Computed values

Sc5Pd4Si6 [Immm], Ag substituting for Pd, 12.5% Ag by hybrid DFT (HSE06) (remark: doubtful: the average over energy may be far from the value at the Fermi level itself, and can even change the other way) -> mean density of states in a window of roughly ±0.4 eV centred on E$_F$ 0.218 states/eV per atom
In$_5$N$_4$P [R3m, No. 160] by OFR2 -> mean density of states in a window of roughly ±0.2 eV centred on E$_F$ 0.064 states/eV per atom
V$_2$Pd$_5$ [C2/c, No. 15], (001) surface, d$_{slab}$ = 10.5 Å by MEAM (force field) -> γ$_{surf}$ 2.3 J/m2
FrRb$_2$Ag$_3$As$_2$ [R-3m, No. 166], neutral vacant Rb site, 32 atoms/cell by hybrid DFT (HSE06) -> computed width of the largest electronic gap close to E$_F$ 1.781 eV, computed occupied-unoccupied gap 0.000 eV
TiTe [P4/nmm], neutral Ti interstitial, 32-atom cell, Te-rich by rVV10 -> E$_f$ 3.3 eV
ZrTi$_3$Nb$_3$, slab cut parallel to the (001) plane, slab thickness of about 15 Å, indexed in the ordered cell, Zr atoms nearest the surface replaced with Hf by OFR2 -> computed E$_{gap}$ 0.0 eV
Ti$_2$MoAu [Fm-3m, No. 225] by PET-OMAD-S (machine-learned potential) -> longitudinal sound velocity v$_l$ (polycrystalline) 4.947 km s⁻¹, polycrystalline transverse sound velocity 2.400 km s⁻¹, Debye temperature from elastic constants 321.2 K
RbHgBiBr$_6$ [P312, No. 149], (11-20) surface, d$_{slab}$ = 3.7 Å by mBEEF -> computed E$_{gap}$ 3.1 eV
MnRh$_2$Al [Fm-3m, No. 225], (110) surface, d$_{slab}$ = 8.4 Å by DFT (r2SCAN) -> magnetization M 1.2 Bohr magnetons per atom
Sn$_3$O$_4$ [P2$_1$/c, No. 14], Ga substituting for Sn (3-fold site), 1 in every 12 substituted by rVV10 (remark: doubtful: differences from other cells or methods may come from unequal k-meshes, smearings or other settings) -> highest spin magnetic moment among all atomic sites 0.088 μ_B
Ba3LaS4 [P2/c] by DFT (PBEsol) (remark: without LO-TO splitting) -> highest-frequency Γ mode without LO–TO splitting 236 cm-1
Ge$_2$AlTaO$_6$ [R3, No. 146] by r2SCAN+rVV10 -> mean atomic volume 14 Å^3/atom
FrSeO$_2$F [P2$_1$/m, No. 11], (010) surface, d$_{slab}$ = 16.5 Å by hybrid DFT (HSE06) -> IP 7.4 eV
Ba$_4$Cu$_8$Te$_3$Se$_5$ [Pm, No. 6] by DFT (r2SCAN) -> computed E$_{gap}$ 0.9 eV
SrMg$_2$Zn$_2$In$_2$ [R-3m, No. 166], (11-20) surface, d$_{slab}$ = 4.6 Å by PET-MAD-S 1.6 (machine-learned potential) -> γ$_{surf}$ 0.7 J/m2
AuGaS$_2$ [R-3m, No. 166], (11-20) surface, d$_{slab}$ = 7.2 Å by DFT (r2SCAN) -> IP 6.3 eV
Ca$_3$Sn$_2$O$_7$ [Cmc2$_1$, No. 36], S substituting for O (next to 2 Ca and 2 Sn), 1 in every 14 substituted by optB88-vdW -> computed width of the largest electronic gap close to E$_F$ 2.016 eV, computed occupied-unoccupied gap 2.016 eV
Hf$_2$NiZnN [P4/nmm, No. 129] by hybrid DFT (HSE06) -> mean density of states in a window of roughly ±0.2 eV centred on E$_F$ 0.330 states/eV per atom
cubic SrFeO$_3$ by hybrid DFT (HSE06) -> mean density of states in a window of roughly ±0.4 eV centred on E$_F$ 0.080 states/eV per atom, spin polarisation of the electronic states near the Fermi level 98.69 %, highest spin magnetic moment among all atomic sites 3.636 μ_B [measured: ordered moment 2.7 μB (cubic perovskite, for Fe, spiral order, near-stoichiometric oxygen)]
Pb4CdTe5, (100) film, about 8 Å thick ({322} on the underlying cubic axes), with S for the outermost Te by HISS -> IP 5.0 eV
Cu$_5$In [P-62m, No. 189], Pb substituting for In, 1 in every 6 substituted by DFT (PBEsol) -> mean density of states in a window of roughly ±0.4 eV centred on E$_F$ 0.301 states/eV per atom
Sr2PtZn7 [C222], Au substituting for Zn (site 4 of 5), 1 in 21 by hybrid DFT (HSE06) (remark: doubtful) -> energy of substitution -0.9 eV
CaPtGe [P31m, No. 157], neutral vacant Pt site (next to 3 Ca and 6 Ge), relative to the pure elements, supercell of 27 atoms by hybrid DFT (HSE06) (remark: doubtful: it includes the strain energy of another functional's geometry) -> E$_f$ 2.8 eV
La$_3$LuW$_6$O$_{24}$ [P1, No. 1] by DFT (PBEsol) -> photon energy at which the absorption coefficient reaches 10 μm⁻¹ 4.015 eV, reflectivity R(λ = 589 nm) 15.63 %, optical constant n at 589 nm 2.308, imaginary refractive index (589 nm) 0.000, optical constant n at 193 nm 2.095, imaginary refractive index (193 nm) 1.025
Ca2ScAl2Se6 [C2] by DFT (r2SCAN) -> density ρ 4.151 g cm⁻³, average nearest-neighbor distance 2.658 Å, length of lattice vector a 6.733 Å, b-axis lattice constant 11.69 Å, cell parameter along the c axis 7.020 Å, ∠(a, c) of the conventional cell 109.0 °
Ga$_3$N$_2$P [I-4m2, No. 119], neutral vacant Ga site (next to 2 N and 2 P), relative to the pure elements, supercell of 30 atoms by PET-MAD-S 1.6 (machine-learned potential) -> E$_f$ 2.2 eV
Sr4SbAs [P4/mmm], Y substituting for Sr, 1 in 16 by DFT (PBEsol) (remark: doubtful: the average over energy may be far from the value at the Fermi level itself, and can even change the other way) -> mean density of states in a window of roughly ±0.4 eV centred on E$_F$ 0.616 states/eV per atom
alpha-ThSi2-type LaGe$_2$, Al substituting for Ge, 1 in every 20 substituted by hybrid DFT (HSE06) -> mean density of states in a window of roughly ±0.4 eV centred on E$_F$ 0.340 states/eV per atom
Ti$_2$ZnN MAX phase, Mo substituting for Zn, 1 in every 8 substituted by hybrid DFT (HSE06) -> mean density of states in a window of roughly ±0.4 eV centred on E$_F$ 0.442 states/eV per atom
Y$_3$NiSn$_5$ [P31m, No. 157], neutral vacant Sn site (9-fold site), 27 atoms/cell by DFT-LDA -> mean density of states in a window of roughly ±0.4 eV centred on E$_F$ 0.607 states/eV per atom
Fe$_4$Pt$_2$Pd$_3$ [C2/m, No. 12] by DFT (r2SCAN) -> shortest interatomic distance 2.639 Å
chalcopyrite ZnSnAs$_2$ [I-42d, No. 122], Ag substituting for Zn, 1 in every 8 substituted by PET-OMAD-S (machine-learned potential) -> energy of substitution 1.1 eV